- Co2 Ni1 Si3 Ti3(110) in Amm2, 5.2 Å film: GGA-PBEsol specific surface energy 2.9 J/m²
- B11 TiCu(100), 4.7 Å film: GGA-PBE specific surface energy 2.0 J/m²
- Hf1 O4 Sn1(010) in Cmmm, 6.9 Å film: GGA-PBE specific surface energy 0.9 J/m²
- ZrTiSi2 in P21/m, (100) surface, 10.3 Å film: PET-OMAD-S (machine-learned potential) specific surface energy 1.9 J/m²